compound, system, functional, magnetic moment [μB/atom]
L10 IrMn, "ε_[001] = +1.5%, uniaxial", PBEsol, 0.00